{"compound": "CdHg2Mg2S4Se", "space_group": "Imm2", "method": "r2SCAN+D3(BJ)", "density of states within about 0.4 eV of the Fermi level [states/eV per atom]": 0.193}
{"compound": "Pd4ScBa2Sb3", "space_group": "#115", "system": "neutral point defect V_Ba, 30 atoms/cell", "method": "r²SCAN", "density of states within about 0.4 eV of the Fermi level [states/eV per atom]": 0.549}
{"compound": "MoTi2P2", "space_group": "#127", "method": "BLYP", "density of states within about 0.4 eV of the Fermi level [states/eV per atom]": 0.677}
{"compound": "MoV3Ta2", "space_group": "#166", "method": "OFR2", "density of states within about 0.4 eV of the Fermi level [states/eV per atom]": 0.769}
{"compound": "Rh2CaSrGe2", "space_group": "#99", "system": "point defect Ta_Ca, 1/4 substitution", "method": "optB86b-vdW", "density of states within about 0.4 eV of the Fermi level [states/eV per atom]": 0.556}
{"compound": "Pd3Rh", "space_group": "#221", "method": "LDA (VWN)", "density of states within about 0.4 eV of the Fermi level [states/eV per atom]": 1.690}
{"compound": "Cr6LaS8", "space_group": "#148", "system": "point defect Cl_S (3-fold site), 1/16 substitution", "method": "vdW-DF-cx", "density of states within about 0.4 eV of the Fermi level [states/eV per atom]": 0.400}
{"compound": "PbAgCs2BrCl5", "space_group": "#79", "method": "DFT-LDA", "density of states within about 0.4 eV of the Fermi level [states/eV per atom]": 0.129, "energy of mixing from Cs2AgPbCl6 and Cs2AgPbBr6 in the I4/m structure [meV/atom]": 3.297}
{"compound": "Nb3Si2", "space_group": "#127", "system": "point defect Ga_Nb (4-fold site), 1/18 substitution", "method": "AM05", "density of states within about 0.4 eV of the Fermi level [states/eV per atom]": 0.521}
{"compound": "Y4Mg5Sr", "space_group": "#123", "method": "optB86b-vdW", "density of states within about 0.4 eV of the Fermi level [states/eV per atom]": 1.031}
{"compound": "PbSnZn2Cu4S8", "space_group": "#6", "method": "WC", "density of states within about 0.4 eV of the Fermi level [states/eV per atom]": 0.295, "energy of mixing from Cu2ZnSnS4 and Cu2ZnPbS4 in the Pmn21 structure [meV/atom]": 2.418}
{"compound": "GeSb2Te4", "space_group": "R-3m", "system": "I substituting for Te (next to 3 Ge and 3 Te), under +1.5% of biaxial strain in the (0001) plane (on the ordered crystal's own axes), 6.25% I", "method": "DFT-LDA", "density of states within about 0.4 eV of the Fermi level [states/eV per atom]": 0.429}
{"compound": "Ba2IrBiO6", "space_group": "P-1", "method": "DFT-LDA", "density of states within about 0.4 eV of the Fermi level [states/eV per atom]": 0.499, "spin polarisation near the Fermi level [%]": -26.53, "largest spin moment on one atom [μB]": 0.969}
{"compound": "AlAg6", "space_group": "#12", "system": "point defect Au_Ag (next to 11 Ag and 1 Al), 1/24 substitution", "method": "r²SCAN", "density of states within about 0.4 eV of the Fermi level [states/eV per atom]": 0.260}
{"compound": "LaBaTe2", "space_group": "#166", "system": "point defect P_Te, 1/14 substitution", "method": "r²SCAN", "density of states within about 0.4 eV of the Fermi level [states/eV per atom]": 0.463}
{"compound": "Al4ScY5", "space_group": "#123", "system": "neutral point defect Y_Al (site 2 of 2), 40 atoms/cell", "method": "GGA-PBEsol", "density of states within about 0.4 eV of the Fermi level [states/eV per atom]": 0.770}
{"compound": "In3BiTe4", "space_group": "I4/mmm", "method": "vdW-DF2", "density of states within about 0.4 eV of the Fermi level [states/eV per atom]": 0.477}
{"compound": "PdBa4SeI2", "space_group": "#10", "method": "HSE", "density of states within about 0.4 eV of the Fermi level [states/eV per atom]": 0.591}
{"compound": "Al3Ti", "space_group": "#194", "method": "DFT-LDA", "density of states within about 0.4 eV of the Fermi level [states/eV per atom]": 0.572}
{"compound": "Nb2CSSe", "system": "two-dimensional structure", "method": "DFT-LDA", "density of states within about 0.4 eV of the Fermi level [states/eV per atom]": 0.272}
{"compound": "Al3Ga3N5P", "space_group": "#8", "system": "neutral point defect V_Al (next to 4 N), 36 atoms/cell", "method": "GGA-PBEsol", "density of states within about 0.4 eV of the Fermi level [states/eV per atom]": 0.161}
{"compound": "YSi2", "space_group": "#191", "system": "point defect Ir_Si, 1/24 substitution", "method": "r²SCAN", "density of states within about 0.4 eV of the Fermi level [states/eV per atom]": 0.436}
{"compound": "In3Se4", "space_group": "#166", "method": "DFT-LDA", "density of states within about 0.4 eV of the Fermi level [states/eV per atom]": 0.184}
{"compound": "BaMgPt2Zn", "space_group": "I-4m2", "system": "neutral Zn vacancy, 25-atom cell", "method": "HSE", "density of states within about 0.4 eV of the Fermi level [states/eV per atom]": 0.280}
{"compound": "Y8As3Te4Se", "space_group": "#166", "system": "neutral point defect V_Y (next to 3 As and 3 Te), 32 atoms/cell", "method": "r2SCAN-L", "density of states within about 0.4 eV of the Fermi level [states/eV per atom]": 0.355}
{"compound": "Pt2Si", "space_group": "#157", "system": "vanadium at the Pt position (4-fold site), 1/18 substitution", "method": "r²SCAN", "density of states within about 0.4 eV of the Fermi level [states/eV per atom]": 0.242, "spin polarisation near the Fermi level [%]": 9.71, "net spin moment of the cell [μB]": 2.745, "largest spin moment on one atom [μB]": 1.984}
{"compound": "Pd3V13", "space_group": "#38", "system": "neutral point defect v_V (site 2 of 7), 32 atoms/cell", "method": "r2SCAN+SOC", "density of states within about 0.4 eV of the Fermi level [states/eV per atom]": 1.015}
{"compound": "Zr5P2Se4", "space_group": "#12", "method": "r2SCAN+SOC", "density of states within about 0.4 eV of the Fermi level [states/eV per atom]": 0.326}
{"compound": "Sc6Al2N", "space_group": "Fm-3m", "method": "HISS", "density of states within about 0.4 eV of the Fermi level [states/eV per atom]": 0.688}
{"compound": "BiY4Te3", "space_group": "#139", "method": "DFT-LDA", "density of states within about 0.4 eV of the Fermi level [states/eV per atom]": 0.548}
{"compound": "Sr6Zn5Al", "space_group": "Cmmm", "method": "r2SCAN+D3(BJ)-ATM", "density of states within about 0.4 eV of the Fermi level [states/eV per atom]": 0.648}
{"compound": "Ni3Fe5B4", "space_group": "#38", "system": "neutral point defect V_Fe (site 4 of 4), 36 atoms/cell", "method": "HSE", "density of states within about 0.4 eV of the Fermi level [states/eV per atom]": 0.272, "spin polarisation near the Fermi level [%]": -18.85, "net spin moment of the cell [μB]": 39.52, "largest spin moment on one atom [μB]": 3.110}